[HSE06] Ba3Ag2Sn2 (C2/m, #12), (010) facet, slab thickness = 9.9 Å (remark: doubtful: it includes the strain energy of another functional's geometry): γ_surf = 0.58 J/m²
[WC] CoPt3Ni2 (Cmmm, #65), (010) facet, slab thickness = 5.7 Å: DOS near E_F (about ±0.2 eV) = 1.503 states/eV per atom, spin polarization ratio near the Fermi energy = -48.08 %, largest on-site spin moment = 2.068 μ_B
[HSE06] AgBC4N4 (silver tetracyanoborate) (P-43m, #215), lutetium substituting for silver (Lu_Ag), sublattice concentration 1/4: calculated maximum bandgap in the neighbourhood of the Fermi energy = 4.587 eV, calculated gap between the highest occupied and lowest unoccupied levels = 0.694 eV, total spin moment m_s of the cell = 2 μ_B
[r2SCAN] TiWCo2Si4 (P2/m, #10): atomic volume = 13.0 A^3/atom
[r2SCAN] Pb4CdS5 (Immm, #71), (100) facet, slab thickness = 8.2 Å: slab thickness between the outermost nuclei = 6.541 Å, shortest interatomic distance = 2.454 Å
[HSE06] IrGa2O6 (Pnnm, #58), (010) facet, slab thickness = 10.3 Å: DOS near E_F (about ±0.2 eV) = 0.216 states/eV per atom
[r2SCAN] Ti3Zr2C2N3 (C2/m, #12), (100) facet, slab thickness = 9.0 Å: DOS near E_F (about ±0.2 eV) = 0.406 states/eV per atom
[vdW-DF-cx] Ir7Co (Fm-3m, #225), rhodium substituting for cobalt (Rh_Co), sublattice concentration 1/4 (remark: doubtful): total spin moment m_s of the cell = 4.649 μ_B
[r2SCAN] HfZr2MoC4 (R3m, #160), manganese substituting for molybdenum (Mn_Mo), sublattice concentration 1/4: substitution energy E_sub = 0.85 eV
[PBEsol] AuGaS2 (Cc): wavenumber of the lowest-lying optical phonon at the Brillouin zone centre (negative if imaginary) = 57.31 1/cm
[DD-r2SCANH] AgMnBr3 (C2/m): calculated maximum bandgap in the neighbourhood of the Fermi energy = 4.053 eV, calculated gap between the highest occupied and lowest unoccupied levels = 4.053 eV, largest on-site spin moment = 4.580 μ_B
[rVV10] NbSiSe (P4/nmm, #129), two-dimensional crystal, 2-layer-thick film: cleaving energy = 0.51 J/m²
[AM05] HfTa3Mn8 (P3m1, #156) (remark: doubtful: the result may owe much to the strain of another method's geometry): spin polarization ratio near the Fermi energy = 21.34 %, largest on-site spin moment = 1.307 μ_B
[PBEsol+DMFT] Fe7Ir (I4/mmm), (100) surface, 6.0 Å film: largest long-lived d-shell local moment in the paramagnetic state = 2.597 μ_B, largest instantaneous d-shell magnetic moment = 2.803 μ_B
[PET-MAD-S 1.6 (machine-learned potential)] SrCaIr3Rh (R3m, #160): E_f = -0.41 eV/atom
[r2SCAN] Ti2Fe3Pt4 (C2/m, #12), (001) facet, slab thickness = 7.7 Å (remark: doubtful): γ_surf = 2.25 J/m²
[rMS-RPBEl] Sc2Pd2Sn (R-3m) (remark: doubtful: it includes the strain energy of another functional's geometry): E_f = -0.88 eV/atom
[r2SCAN+SOC] Nb5Mo4 (P-3m1, #164), (10-10) facet, slab thickness = 7.8 Å: WF = 3.79 eV
[LDA] MgBePbGeP4 (I-4, #82): directional harmonic mean hole mass ⟨1/m_h*⟩⁻¹ = 0.203 m_e
[HSE06] In2Ga2S3Te (Pm, #6): calculated maximum bandgap in the neighbourhood of the Fermi energy = 1.665 eV, calculated gap between the highest occupied and lowest unoccupied levels = 1.665 eV
[rMS-RPBEl] CsCl-type ruthenium monosilicide, indium substituting for ruthenium (In_Ru), sublattice concentration 1/16: substitution energy E_sub = 5.56 eV
[PBEsol] Ti2Ir2NiCuAl2 (P-4m2), neutral Ti-on-Cu antisite, 32-atom cell: DOS near E_F (about ±0.4 eV) = 0.721 states/eV per atom, spin polarization ratio near the Fermi energy = -0.69 %, total spin moment m_s of the cell = 0.675 μ_B, largest on-site spin moment = 0.283 μ_B
[r2SCAN] KV2Br2Cl4 (C2, #5): net magnetization = 0.56 μ_B/atom
[PBEsol] Hf2Ta2GaSi (C2, #5): bulk modulus K = 175 GPa
[r2SCAN+SOC] LaAlSi2 (P-3m1), (11-20) surface, 10.4 Å film: DOS near E_F (about ±0.2 eV) = 0.320 states/eV per atom
[PET-MAD-S 1.6 (machine-learned potential)] ZnSe (zinc(II) selenide) (R3m, #160), (11-20) facet, slab thickness = 8.0 Å: γ_surf = 0.40 J/m² [expt.: ZnSe (F-43m): surface energy 0.6 J/m² ((110) face, fracture energy, fracture experiments)]
[r2SCAN] La2P2SeS (Pnma, #62): mass per unit volume = 5.139 g/cm^3, ⟨d_NN⟩ = 2.709 Å, lattice parameter a = 5.818 Å, b-axis length = 5.698 Å, lattice parameter c = 17.58 Å, mean bond length at the S site for 5-fold coordination = 3.012 Å
[vdW-DF3-opt1] CaRh2Al2 (P4/mbm), (100) surface, 11.1 Å film (remark: doubtful: it includes the strain energy of another functional's geometry): γ_surf = 1.97 J/m²
[TM] Al5Se8 (F-43m), (001) surface, 15.6 Å film (remark: doubtful: it includes the strain energy of another functional's geometry): γ_surf = 0.23 J/m²
[DD-r2SCANH] Cu2ZnSiSTe3 (Cm, #8): calculated maximum bandgap in the neighbourhood of the Fermi energy = 1.113 eV, calculated gap between the highest occupied and lowest unoccupied levels = 1.113 eV
[HSE06] Cu3VS2Te2 (Cmm2, #35): calculated maximum bandgap in the neighbourhood of the Fermi energy = 1.277 eV, calculated gap between the highest occupied and lowest unoccupied levels = 1.277 eV
[r2SCAN] Mg2Y3Ag (P4/mmm, #123), (110) facet, slab thickness = 10.4 Å: γ_surf = 1.06 J/m²